Si₄₀O₄₀N₁₈C₁₀H₁₄ model of amorphous SiOCN with 11 at.% hydrogen, reaction Si-N + H2O → Si-OH + H-N of one molecule with one Si-N bond, at one 1.73 Å bond picked for a low transition state, with the attacked Si bonded to 2 O, 1 N and 1 C, and the leaving N to 3 Si at angles of 107° and 135° to the bond, in the product by r²SCAN+rVV10 (remark: the glass is a bond-switching model; the attacked bond doesn't fully break) => Si–N distance (attacked atom to leaving atom) 1.97 Å, internuclear distance r between the attacked silicon and the oxygen of the attacking molecule 1.72 Å, internuclear distance r from the transferred H to the O of the attacking molecule 2.12 Å, distance between the leaving N and the transferred H 1.02 Å
hydrogenated amorphous silicon carbonitride (SiCN:H) with 39% H (modelled as Si36N22C28H54), reaction Si-N + CH3OH → Si-OCH3 + H-N of one molecule with one Si-N bond, at one 1.76 Å bond picked as typical, with the attacked Si bonded to 4 N, and the leaving N to 1 H and 2 Si at angles of 112° and 113° to the bond, with the molecule beside it, before it reacts by r²SCAN+rVV10 (remark: the glass is a bond-switching model) => Si–N distance (attacked atom to leaving atom) 1.76 Å, internuclear distance r between the attacked silicon and the oxygen of the attacking molecule 7.47 Å, internuclear distance r from the transferred H to the O of the attacking molecule 0.98 Å, distance between the leaving N and the transferred H 6.29 Å
Si₂N₂O glass, reaction Si-N + NH3 → Si-NH2 + H-N of one molecule with one Si-N bond, at one 1.87 Å bond picked for a low product, with the attacked Si bonded to 1 O and 3 N, and the leaving N to 3 Si at angles of 89° and 153° to the bond, in the product by r²SCAN+rVV10 (remark: a learned potential made the glass) => Si–N distance (attacked atom to leaving atom) 3.12 Å, internuclear distance r between the attacked silicon and the nitrogen of the attacking molecule 1.70 Å, internuclear distance r from the transferred H to the N of the attacking molecule 3.43 Å, distance between the leaving N and the transferred H 1.02 Å
hydrogenated amorphous silicon carbonitride (SiCN:H) with 21% H (modelled as Si46N32C26H28), reaction Si-N + HF → Si-F + H-N of one molecule with one Si-N bond, at one 1.81 Å bond picked for a low transition state, with the attacked Si bonded to 2 N and 2 C, and the leaving N to 3 Si at angles of 95° and 130° to the bond, in the product by r²SCAN+rVV10 (remark: the glass is a bond-switching model) => Si–N distance (attacked atom to leaving atom) 2.75 Å, internuclear distance r between the attacked silicon and the fluorine of the attacking molecule 1.63 Å, internuclear distance r from the transferred H to the F of the attacking molecule 1.76 Å, distance between the leaving N and the transferred H 1.01 Å
amorphous Si₄₄N₆₂H₂₆ (a model of SiN:H at 20 at.% H concentration), reaction Si-N + CH3OH → Si-OCH3 + H-N of one molecule with one Si-N bond, at one 1.74 Å bond picked as typical, with the attacked Si bonded to 1 H and 3 N, and the leaving N to 3 Si at angles of 111° and 126° to the bond, with the molecule beside it, before it reacts by r²SCAN+rVV10 (remark: the glass is a bond-switching model) => Si–N distance (attacked atom to leaving atom) 1.73 Å, internuclear distance r between the attacked silicon and the oxygen of the attacking molecule 4.38 Å, internuclear distance r from the transferred H to the O of the attacking molecule 0.98 Å, distance between the leaving N and the transferred H 5.13 Å
Si-rich hydrogenated amorphous silicon nitride (a-SiN:H, 13 at.% H, Si₅₂N₅₆H₁₆ supercell), reaction Si-N + H2 → Si-H + H-N of one molecule with one Si-N bond, at one 1.79 Å bond picked as typical, with the attacked Si bonded to 1 H, 2 N and 1 Si, and the leaving N to 3 Si at angles of 108° and 115° to the bond, with the molecule beside it, before it reacts by r²SCAN+rVV10 (remark: the glass is a bond-switching model) => Si–N distance (attacked atom to leaving atom) 1.79 Å, r(Si_attacked–H_mol) for the molecule's attacking atom 3.56 Å, H–H separation between the attacking and transferring atoms of the molecule 0.74 Å, distance between the leaving N and the transferred H 4.30 Å
Si₃N₄ glass, reaction Si-N + HCl → Si-Cl + H-N of one molecule with one Si-N bond, post-reaction structure, one 1.74 Å bond selected for a low transition state, 4 N on the attacked Si, 3 Si on the leaving N, angles to that bond at N of 91° and 124° by r²SCAN+rVV10 (remark: a learned potential made the glass; the molecule falls apart with no barrier; the attacked bond doesn't fully break) => Si–N distance (attacked atom to leaving atom) 1.92 Å, internuclear distance r between the attacked silicon and the chlorine of the attacking molecule 2.20 Å, internuclear distance r from the transferred H to the Cl of the attacking molecule 2.24 Å, distance between the leaving N and the transferred H 1.03 Å
Si₂₈B₂₄N₅₄C₈H₁₀ model of amorphous SiBCN with 8 at.% hydrogen, reaction Si-N + NH3 → Si-NH2 + H-N of one molecule with one Si-N bond, at one 1.67 Å bond picked as typical, with the attacked Si bonded to 3 N and 1 C, and the leaving N to 3 Si at angles of 124° and 140° to the bond, in the product by r²SCAN+rVV10 (remark: the glass is a bond-switching model; other bonds change too; the attacked bond doesn't fully break) => Si–N distance (attacked atom to leaving atom) 1.76 Å, internuclear distance r between the attacked silicon and the nitrogen of the attacking molecule 1.73 Å, internuclear distance r from the transferred H to the N of the attacking molecule 2.78 Å, distance between the leaving N and the transferred H 1.05 Å